We ran DFT-r2SCAN on GeTeSe (#156) (remark: doubtful: the cell and its end members may not have kept one structure) and found that its ΔE_mix vs. P-3m1 GeTe2 and P-3m1 GeSe2 is 87.72 meV atom⁻¹.